[HSE06-D3(BJ) on r2SCAN+rVV10 geometries] a 5-layer stack of BN in Ab Bc Ca Ac Cb stacking, sites lettered from the bottom, anions in capitals (remark: not checked against measurements): electrostatic potential step (vacuum above minus below) = 346.4 mV, out-of-plane 2D polarization (positive upward) = 3.067 pC/m
[HSE06-D3(BJ) on r2SCAN+rVV10 geometries] 4-layer stack of InSe in AbbA BccB CaaC AbbA stacking, sites lettered from the bottom, anions in capitals (remark: not checked against measurements; rough at this method's coarser settings): electrostatic potential step (vacuum above minus below) = 2.0 mV, out-of-plane 2D polarization (positive upward) = 0.018 pC/m
[HSE06-D3(BJ) on r2SCAN+rVV10 geometries] 3R-stacked bilayer MoS2 (AbA BcB), at -4% biaxial strain, sites lettered from the bottom, anions in capitals (remark: not checked against measurements): electrostatic potential step (vacuum above minus below) = -37.7 mV